Crystal, Symmetry, System, Method, Remark, Specific surface energy [J/m²]
B6 N6 Zn1(010), "Pmm2, orthorhombic", -, DFT (r2SCAN), -, 0.05
Ag1 Au2 Zr6(001), "Fmmm, orthorhombic", -, DFT-PBEsol, -, 1.59
B1 Nb11 Si11 Ta1(110), "Amm2, orthorhombic", -, DFT (r2SCAN), -, 1.73
Bi2 Mg1 Sn1(116), "I-42d, tetragonal", -, r2SCAN+rVV10, -, 0.50
thallium indium diselenide(110), "I-42d, tetragonal", -, r2SCAN+rVV10, -, 0.47
rhombohedral KNbO3, R3m, (10-11) surface, r2SCAN+rVV10, may be polar, 1.11
Au1 In1 S16 Zn14(101), "I-42m, tetragonal", -, DFT (r2SCAN), -, 0.53
C3 Cs5 In1 N6(010), "P1, triclinic", -, DFT (r2SCAN), -, 0.19
Cu16Mg8RuSi7Se24S8, Cm, (010) surface, DFT (r2SCAN), -, 0.60
Al4 Fe3 Ni1(101), "P4/mmm, tetragonal", -, DFT (r2SCAN), -, 2.20
Hf, P6/mmm, (21-31) surface, DFT (r2SCAN), -, 2.15
Ge3 La2 Th2(100), "I213, cubic", another termination, DFT (r2SCAN), -, 1.13